DFT results

A N substitutional in Ge (spin magnetic moments of 1 and 0 μB in charge states 0 and -1, respectively, metastable in charge state 0) was studied in DFT-r2SCAN (remark: from an extrapolated curve; such barriers missed their lab check, and real ones can be far lower), where its Marcus capture barrier (hole capture at charge -1) equals 0.00 eV.